DFT results

Compound	Symmetry	Theory	Highest polar LO phonon frequency [cm⁻¹]
Y2O2Se	P-3m1	r2SCAN	571
Sc2O3	R-3c	r2SCAN	729
Fe2O5P	C2/c	r2SCAN+U and PBEsol+U	1095
SnZr3O8	P-43m	r2SCAN	728